Simulation summary

| Compound | Space group | Case | Functional | Remark | Surface formation energy [J/m²] | experimental value |
|---|---|---|---|---|---|---|
| Au<sub>3</sub>Lu | Pmmn, No. 59 | (100) slab, 9.8 Å film | DFT-PBEsol | - | 1.2 | - |
| AlCNSi | P3m1, No. 156 | (11-20) slab, 10.8 Å film | DFT-r2SCAN | - | 2.7 | - |
| Ge2SeTe | R3m | (11-20) surface, 8.2 Å film | DFT-HSE06 | - | 0.2 | - |
| Cu<sub>2</sub>LaMg | P6<sub>3</sub>/mmc, No. 194 | (10-10) slab, 11.9 Å film | r²SCAN+SOC | doubtful: it includes the strain energy of another functional's geometry | 1.3 | - |
| LuTaO<sub>4</sub> (lutetium orthotantalate) | C2/m, No. 12 | (001) slab, 13.4 Å film | DFT-PBEsol | - | 1.2 | - |
| TiTa2NbMo4 | R-3m | (11-20) surface, 9.0 Å film | DFT-PBEsol | - | 2.8 | - |
| AlCaGaIr | C2/m, No. 12 | (001) slab, 14.2 Å film | vdW-DF-cx | doubtful: it includes the strain energy of another functional's geometry | 1.3 | - |
| Y2ZrN3 | P-3m1 | (10-10) surface, 8.7 Å film | r²SCAN+SOC | doubtful: it includes the strain energy of another functional's geometry | 2.4 | - |
| Au3Ag2In | Pmmn | (100) surface, 4.8 Å film | r²SCAN+SOC | doubtful: it includes the strain energy of another functional's geometry | 0.8 | - |
| GeIrTi | Pnma, No. 62 | (001) slab, 3.7 Å film | mBEEF | doubtful: it includes the strain energy of another functional's geometry | 1.9 | - |
| BaIr2B2 | I4/mmm | (101) surface, 3.7 Å film | PET-OMat-S (machine-learned potential) | - | 1.4 | - |
| Sb<sub>2</sub>Ti<sub>8</sub>Zn | C2/m, No. 12 | (001) slab, 12.7 Å film | MACE-MPA-0 (machine-learned potential) | - | 1.2 | - |
| PtSi<sub>2</sub>Ti | Pmn2<sub>1</sub>, No. 31 | (010) slab, 5.6 Å film | DFT-HSE06 | doubtful: it includes the strain energy of another functional's geometry | 1.5 | - |
| Co<sub>2</sub>Pt | I4/mmm, No. 139 | (110) slab, 5.6 Å film | BEEF-vdW | doubtful: it includes the strain energy of another functional's geometry | 2.2 | - |
| AgGa<sub>2</sub>Sc<sub>8</sub> | C2/m, No. 12 | (110) slab, 4.4 Å film | HSE12 | doubtful: it includes the strain energy of another functional's geometry | 1.2 | - |
| C<sub>3</sub>Hf<sub>2</sub>V | I4/mmm, No. 139 | (110) slab, 9.0 Å film | DFT-r2SCAN | - | 1.4 | - |
| SiTi<sub>2</sub> | P6<sub>3</sub>/mmc, No. 194 | (10-10) slab, 15.2 Å film | PET-MAD-S 1.6+D3(BJ) (machine-learned potential) | - | 2.7 | - |
| VP<sub>4</sub> (vanadium tetraphosphide) | C2/c, No. 15 | (001) slab, 8.1 Å film | PET-MAD-S 1.6 (machine-learned potential) | - | 1.0 | - |
| Co<sub>2</sub>Mn<sub>3</sub> | C2/c, No. 15 | (001) slab, 8.7 Å film | DFT-PBEsol | doubtful | 3.8 | - |
| Co<sub>4</sub>Pt<sub>5</sub>Zn | P4/mmm, No. 123 | (110) slab, 7.6 Å film | DFT-PBEsol | - | 2.4 | - |
| CoGeZr | Pnma, No. 62 | (010) slab, 7.8 Å film | optPBE-vdW | doubtful: it includes the strain energy of another functional's geometry | 2.1 | - |
| K<sub>3</sub>NiO<sub>2</sub> | P4<sub>2</sub>/mnm, No. 136 | (100) slab, 9.0 Å film | DFT-HSE06 | doubtful: it includes the strain energy of another functional's geometry | 0.6 | - |
| Mo<sub>4</sub>Nb<sub>2</sub>W | Fmm2, No. 42 | (100) slab, 6.3 Å film | DFT-PBEsol | - | 3.6 | - |
| Ba<sub>2</sub>CdP<sub>2</sub> | Cmc2<sub>1</sub>, No. 36 | (100) slab, 6.7 Å film | optPBE-vdW | doubtful: it includes the strain energy of another functional's geometry | 0.9 | - |
| AgNiPt<sub>4</sub> | P4/mmm, No. 123 | (110) slab, 5.8 Å film | MACE-MPA-0 (machine-learned potential) | - | 1.7 | - |
| Cu<sub>2</sub>Pt<sub>3</sub> | R-3m, No. 166 | (10-11) slab, 9.4 Å film | DFT (LDA) | doubtful: it includes the strain energy of another functional's geometry | 2.5 | - |
| α-cristobalite silicon(IV) oxide | P4<sub>1</sub>2<sub>1</sub>2, No. 92 | (101) slab, 12.3 Å film | r²SCAN+D4 | - | 0.8 | SiO2 (amorphous): mean surface energy 0.259 J/m² (296 K, surface enthalpy, dried precipitated silica gel, heat of solution calorimetry) |
| Cl<sub>4</sub>CuLi<sub>3</sub> | R3m, No. 160 | (11-20) slab, 7.6 Å film | DFT-HSE06 | - | 0.2 | - |
| NiSiZr | P6<sub>3</sub>mc, No. 186 | (11-20) slab, 8.0 Å film | HSE12s | doubtful: it includes the strain energy of another functional's geometry | 2.4 | - |
| Ag<sub>2</sub>Ca<sub>4</sub>Sr | P2<sub>1</sub>/m, No. 11 | (001) slab, 8.2 Å film | MS0 | doubtful: it includes the strain energy of another functional's geometry | 0.5 | - |
| RbSnCl<sub>3</sub> (rubidium trichlorostannate) | P2<sub>1</sub>/m, No. 11 | (100) slab, 22.0 Å film | vdW-DF3-opt2 | doubtful: it includes the strain energy of another functional's geometry | 0.2 | - |
| Sr3Al2Sn4 | C2/m | (010) surface, 4.5 Å film | DFT-PBEsol | - | 0.8 | - |